Computed values

Ti₅Co₃Al₂ (space group P4/mmm) by GGA-PBEsol (remark: doubtful: it relaxed to a cell whose proportions differ from the given one's by over 8%) => ΔHf -0.40 eV per atom
Ba4Ta2O9 (space group P63/m) by SCAN (remark: doubtful: it includes the strain energy of another functional's geometry) => ΔHf -3.28 eV per atom
SrScCuSeTe₂ (space group Cmcm) by TM (remark: doubtful: it includes the strain energy of another functional's geometry) => ΔHf -1.27 eV per atom
Nb3AsP2 (space group Fdd2) by MACE-MPA-0 (machine-learned potential) => ΔHf -0.86 eV per atom